| compound | space group | system | method | result | lab value |
|---|---|---|---|---|---|
| TaWReP<sub>3</sub> (tantalum tungsten rhenium phosphide) | Cm | - | r2SCAN | theoretical density 12.13 g/cm^3; average nearest-neighbour interatomic distance 2.444 Å; a 8.552 Å; lattice parameter b 3.248 Å; c-axis length 6.492 Å; cell angle beta (conventional cell) 102.1 degrees | - |
| CdVBiO<sub>6</sub> (cadmium vanadium bismuth oxide) | P-1 | - | PBEsol | theoretical density 6.505 g/cm^3; average nearest-neighbour interatomic distance 1.890 Å; a 5.295 Å; lattice parameter b 6.884 Å; c-axis length 7.536 Å; Bi-site bond length averaged over the 6 nearest neighbours 2.121 Å | - |
| NbTi | Cmmm | - | PBEsol | theoretical density 6.918 g/cm^3; average nearest-neighbour interatomic distance 2.797 Å; a 3.222 Å; lattice parameter b 4.586 Å; c-axis length 4.573 Å; Ti-site bond length averaged over the 14 nearest neighbours 2.985 Å | - |
| Ba2HgGa2O6 | R-3m | - | PBEsol | theoretical density 6.349 g/cm^3; average nearest-neighbour interatomic distance 1.996 Å; a 5.951 Å; c-axis length 18.18 Å; Ga-site bond length averaged over the 3 nearest neighbours 1.779 Å | - |
| MoTiS<sub>3</sub>Te | P3m1 | - | PBE+D3(BJ) | theoretical density 5.305 g/cm^3; average nearest-neighbour interatomic distance 2.467 Å; a 3.253 Å; c-axis length 12.56 Å; Ti-site bond length averaged over the 3 nearest neighbours 2.357 Å | - |
| V<sub>3</sub>InO<sub>6</sub> (vanadium indium oxide) | R3 | - | PBE | theoretical density 2.607 g/cm^3; average nearest-neighbour interatomic distance 1.773 Å; a 6.070 Å; c-axis length 21.78 Å; In-site bond length averaged over the 3 nearest neighbours 2.130 Å | - |
| Ba2TiSnSe6 | P4/mmm | - | PBEsol | theoretical density 5.556 g/cm^3; average nearest-neighbour interatomic distance 2.747 Å; a 5.138 Å; c-axis length 10.36 Å; Ti-site bond length averaged over the 6 nearest neighbours 2.536 Å | - |
| MnS2 | R-3m | - | rev-vdW-DF2 | theoretical density 3.467 g/cm^3; average nearest-neighbour interatomic distance 2.318 Å; a 3.267 Å; c-axis length 18.51 Å; shortest interatomic distance involving Mn 2.318 Å | MnS2 (Pa-3): density 3.46 g/cm³ |
| MgCdZn2S4 | P3m1 | - | PBE | theoretical density 3.674 g/cm^3; average nearest-neighbour interatomic distance 2.409 Å; a 3.974 Å; c-axis length 13.08 Å; S-site bond length averaged over the 4 nearest neighbours 2.442 Å | - |
| intermetallic Cu<sub>2</sub>SnAg | P-6m2 | - | PBE | theoretical density 7.963 g/cm^3; average nearest-neighbour interatomic distance 2.571 Å; a 4.168 Å; c-axis length 4.902 Å; Ag-site bond length averaged over the 6 nearest neighbours 2.698 Å | - |
| Y<sub>2</sub>GeSnO<sub>7</sub> | Cm | - | PBE | theoretical density 4.735 g/cm^3; average nearest-neighbour interatomic distance 1.923 Å; a 6.916 Å; lattice parameter b 9.435 Å; c-axis length 5.277 Å; cell angle beta (conventional cell) 101.4 degrees | - |
| Hf2ZrSi2N5 | I4/mmm | - | PBE | theoretical density 8.700 g/cm^3; average nearest-neighbour interatomic distance 2.051 Å; a 3.171 Å; c-axis length 21.81 Å; Si-site bond length averaged over the 6 nearest neighbours 2.144 Å | - |
| AlB2-type YB<sub>2</sub> | P6/mmm | - | PBEsol | theoretical density 5.174 g/cm^3; average nearest-neighbour interatomic distance 2.156 Å; a 3.274 Å; c-axis length 3.822 Å; B-site bond length averaged over the 3 nearest neighbours 1.890 Å | density 5.05 g/cm³ (AlB2 type, calculated from the unit cell), a = 3.29, c = 3.835 Å (AlB2 type) |
| AgYS<sub>2</sub> (silver yttrium sulfide) | R-3m | - | PBE | theoretical density 5.023 g/cm^3; average nearest-neighbour interatomic distance 2.770 Å; a 4.021 Å; c-axis length 18.48 Å; Ag-site bond length averaged over the 6 nearest neighbours 2.819 Å | - |
| Al<sub>3</sub>Ta<sub>3</sub>N<sub>8</sub> (aluminum tantalum nitride) | P-6 | - | LDA | theoretical density 6.444 g/cm^3; average nearest-neighbour interatomic distance 1.857 Å; a 8.216 Å; c-axis length 3.244 Å; Ta-site bond length averaged over the 4 nearest neighbours 1.919 Å | - |
| fluorite-type ScH2 | Fm-3m | +1% biaxial strain in the (001) plane | r2SCAN | theoretical density 2.835 g/cm^3; average nearest-neighbour interatomic distance 2.075 Å; minimum first-shell distance around H 2.075 Å; maximum distance from H to its first-shell neighbors 2.075 Å; lattice strain Δd/d<sub>0</sub> of the (001) planes -0.662 % | unstrained ScH2 (Fm-3m): density 2.851 g/cm³ (X-ray) |